Computed values

When the reaction SiH3Me → SiH2Me* + H* (SiH3Me = methylsilane) on Ge(100)-(2×1), with one H on each dimer atom (1.28 nm² cell) is calculated with r2SCAN+rVV10, the Si-Ge distance at the transition state (a bond that the reaction forms) is 3.56 Å, the H-Ge distance at the transition state (a bond that the reaction forms) is 1.88 Å, the Si-H distance at the transition state (a bond that the reaction breaks) is 1.53 Å and the lower bound on the transition state's imaginary frequency is 99 cm-1.
We ran r2SCAN+rVV10 on the reaction Si3H8(g) → Si2H5* + SiH3* (dissociative adsorption; Si2H5 goes to the Ge atom and SiH3 to the Si atom) at the two atoms of one dimer (bare Si and bare Ge) on hydrogen-passivated (2×1) reconstruction of the silicon (001) surface, outside the reaction site (in-plane supercell area 2.36 nm²) and found that its Si-Ge distance at the transition state (a bond that the reaction forms) is 3.32 Å, its Si-Si distance at the transition state (a bond that the reaction forms) is 2.87 Å, its Si-Si distance at the transition state (a bond that the reaction breaks) is 2.44 Å and its lower bound on the transition state's imaginary frequency is 116 cm-1.